Formula; Space group; Case; Theory; Remark; Result
CuPd5AuSn; Amm2; -; PET-MAD-S 1.6 (machine-learned potential); -; formation energy per atom -0.26 eV/atom
SnTe; Pnma, orthorhombic; two-dimensional (2D) nanosheet, 3-layer slab; DFT (LDA); -; ionisation energy 4.41 eV
Zn2Ca3Sr4(010) slab; C2/m, monoclinic; 6.3-Å-thick slab; WC; doubtful: it includes the strain energy of another functional's geometry; surface energy per unit area 0.69 J/m2
MnMo2V6(010) slab; C2/m, monoclinic; 8.5-Å-thick slab; hybrid DFT (HSE06); -; average DOS within approximately ±0.2 eV of the Fermi level 0.666 states/eV per atom
LaPt; Fm-3m; -; DFT (r2SCAN); -; "average DOS within approximately ±0.2 eV of the Fermi level 0.513 states/eV per atom; mean Fermi velocity ⟨vF⟩ 7.150 10⁵ m/s"
InCuAu; I4mm, tetragonal; -; DFT-PBEsol; -; volume 16.7 Å^3/atom
Ti2SnN; R3m; -; PET-MAD-S 1.6 (machine-learned potential); -; "polycrystalline shear modulus in the Voigt-Reuss-Hill approximation 81.15 GPa; modulus of elasticity (Hill average) 202.6 GPa; elastic modulus C11 232.5 GPa; elastic modulus C12 75.35 GPa; elastic modulus C13 86.51 GPa; elastic modulus C33 247.4 GPa"
AlPtLa2(11-20) slab; R3m, rhombohedral; 13.6-Å-thick slab; r2SCAN+rVV10; -; surface energy per unit area 1.27 J/m2
Ga9TeSe5S3; P31m, trigonal; two dopants in close proximity; HSE06+D3; -; "cell length a 6.472 angstrom; lattice parameter c 24.43 angstrom; shortest Te–Te distance 3.737 angstrom"
NiPd5GeSi2(010) slab; Amm2, orthorhombic; 11.3-Å-thick slab; DFT (r2SCAN); -; average DOS within approximately ±0.2 eV of the Fermi level 0.257 states/eV per atom
V4N2PAs(11-20) slab; P-6m2, hexagonal; 4.5-Å-thick slab; hybrid DFT (HSE06); -; WF 4.48 eV
U2PN2; P-3m1; (11-20) surface, 7.5 Å film; TASK; -; total magnetic moment per atom 0.60 μ_B/atom